Computed values

Calculations on TiPdGe [P-62m] (structure optimized with r2SCAN) with r²SCAN + SOC yield a ballistic-limit conductance per cross-sectional area, current crossing the (0001) plane of 0.161 ×10¹⁵ S/m², a ballistic-limit conductance per cross-sectional area, current crossing the (10-10) plane of 0.118 ×10¹⁵ S/m², a ballistic-limit conductance per cross-sectional area, current crossing the (11-20) plane of 0.120 ×10¹⁵ S/m² and a ballistic-limit conductance per cross-sectional area, current crossing the (10-11) plane of 0.154 ×10¹⁵ S/m².
With optB88-vdW//rev-vdW-DF2, we obtain for the reaction Ru(EtCp)(dmpd)* → Ru(CH3C(CH2)CHC(CH2)CH2)(EtCp)* + H* on Ru(10-15) (dmpd: 2,4-dimethylpentadienyl) (remark: this method puts whole depositions too far uphill) an energy change of the surface reaction, each species adsorbed on its own of -1.24 eV.
With r²SCAN+rVV10//rev-vdW-DF2, we obtain for C6H6 adsorbed on Mo(110) (remark: the same calculation in rev-vdW-DF2 missed its lab check) an adsorption energy ΔE_ads (exothermic negative) of -2.80 eV and a formation energy referenced to gas-phase CH4 and H2 of 4.47 eV.
With HSE06 on r²SCAN+rVV10 geometries, we obtain for layered hexagonal AlN alloyed with Sc (41.7% of the cation sublattice), flat layers imposed (relaxed lattice parameters and positions (zero stress), one Al28Sc20N48 SQS, no configurational averaging) (remark: not checked against measurements) an energy referenced to the wurtzite polymorph of 36.4 meV per formula unit.
With DFT-r2SCAN, we obtain for an O atom (bonded to 1 In and 2 Ga at 1.91 to 2.05 Å) in a-In–Ga–Zn–O with cation ratio In:Ga:Zn = 1:2:1 (sample 1, generated by quenching, no defect introduced) (remark: such values missed their lab check; a learned potential made the glass) a ¹⁷O NMR quadrupolar coupling parameter C_Q of 5.78 MHz and an EFG asymmetry parameter η of 0.06.
With DFT-r2SCAN, we obtain for a free-standing 0.62 nm thick (111) film of NiSi2 [Fm-3m] (6 atomic layers, both faces Si-terminated and cut 0.78 Å above the next Ni layer, with 8 N atoms/nm² adsorbed in an ordered layer on the top face, 300 K, current along [10-1], by projection on atomic spheres) (remark: the adsorbed layer is unstable against desorbing as molecules) a ballistic conductance projected onto layer 6 from the top (Si), normalised to the total of 5.8 %.
With transition-state theory on rev-vdW-DF2//r²SCAN+rVV10 (no better than guessing on published processes), we obtain for the initial uptake of (cyclopentadienyl)tris(dimethylamido)hafnium after the inhibitor butanoic acid (100 Pa; a layer with a one-molecule gap in each cell wherever it stays) on bare Ru(0001) as against amorphous HfO2 with 6.7 × 10¹⁴ OH/cm² (precursor gas at 10 Pa) (remark: this method missed its lab check on sticking probabilities; first steps on ideal surfaces, not a film's selectivity; one patch of a glass that a learned potential made; this approach missed its lab check on selectivity; uptake on HfO2 is rough; uptake on Ru(0001) may be too low) a log10 of the relative uptake rate on Ru(0001) versus HfO2 at 150 °C of -46.1.
With HSE06 ΔSCF on r²SCAN+rVV10 geometries, we obtain for a C atom (in a molecule with no bond to the surface; bonded to 3 H and C; one of 3 alike) of intact adsorbed tBuCOOH on a-SiO2 functionalized with OH at 4.1 groups/nm² (adsorbed at a surface density of 0.69 × 10¹⁴ per cm²) (remark: its lab check passed, but had no case like this; one small patch, and a learned potential made the glass; the surface is metastable, as it has a lower form) a BE(C 1s) relative to E_vac of the surface prior to adsorption (single-line experimental calibration) of 290.13 eV.